Simulation summary

gas-phase electron-impact dissociative ionization InH2(AsH3) + e⁻ → AsH3⁺ + InH2 + 2e⁻
functional: PBE0-D3(BJ)//ωB97X-D3(BJ)
remark: not checked against measurements
thermochemical reaction threshold ΔE(0 K): 10.00 eV

the gas-phase ion-pair formation e⁻ + Si(iPr)4 → Si(iPr)3⁺ + iPr⁻ + e⁻
functional: r2SCAN-D4//ωB97X-D3(BJ)
remark: not checked against measurements
thermochemical reaction threshold ΔE(0 K): 9.44 eV

gas-phase dissociative ionization e⁻ + SiCpF → SiF⁺ + Cp + 2 e⁻
functional: B2GP-PLYP-D3(BJ)//ωB97X-D3(BJ)
remark: not checked against measurements
thermochemical reaction threshold ΔE(0 K): 10.64 eV

the gas-phase dissociative electron attachment e⁻ + PbO2 → PbO + O⁻
functional: B2GP-PLYP-D3(BJ)//ωB97X-D3(BJ)
remark: not checked against measurements
thermochemical reaction threshold ΔE(0 K): 0.17 eV

process GaCl(g) + e⁻ → Ga⁺(g) + Cl(g) + 2e⁻
functional: r2SCAN-D4//ωB97X-D3(BJ)
remark: not checked against measurements
thermochemical reaction threshold ΔE(0 K): 10.96 eV

dissociative electron attachment to gas-phase Zn(SH)2 forming SH⁻ and Zn(SH)
functional: CCSD(T)//ωB97X-D3(BJ)
remark: not checked against measurements
thermochemical reaction threshold ΔE(0 K): 1.41 eV

dissociative electron ionisation of an isolated CH2FBr molecule into CH2F⁺, atomic bromine and 2 outgoing electrons
functional: ωB97M-V//ωB97X-D3(BJ)
thermochemical reaction threshold ΔE(0 K): 11.83 eV

the gas-phase dissociative electron attachment e⁻ + WSF2 → WF2⁻ + S
functional: PBE0-D3(BJ)//ωB97X-D3(BJ)
remark: not checked against measurements; a ground state's spin is unsure
thermochemical reaction threshold ΔE(0 K): 4.36 eV

the gas-phase dissociative electron attachment e⁻ + SiF2ClBr → SiF2Br + Cl⁻
functional: B2GP-PLYP-D3(BJ)//ωB97X-D3(BJ)
remark: not checked against measurements
thermochemical reaction threshold ΔE(0 K): 1.27 eV

reaction TaOCl(g) + e⁻ → TaO⁻(g) + Cl(g)
functional: ωB97M-V//ωB97X-D3(BJ)
remark: not checked against measurements; a ground state's spin is unsure; spin-contaminated; lacks the spin-orbit correction
thermochemical reaction threshold ΔE(0 K): 3.53 eV

the gas-phase ion-pair formation e⁻ + ReO3(NH2) → ReO2(NH2)⁺ + O⁻ + e⁻
functional: B2GP-PLYP-D3(BJ)//ωB97X-D3(BJ)
remark: not checked against measurements
thermochemical reaction threshold ΔE(0 K): 13.50 eV

gas-phase dissociative ionization e⁻ + RuCpH → RuCp⁺ + H + 2 e⁻
functional: CCSD(T)//ωB97X-D3(BJ)
remark: not checked against measurements; some of this molecule's thresholds have a large triples correction
thermochemical reaction threshold ΔE(0 K): 8.95 eV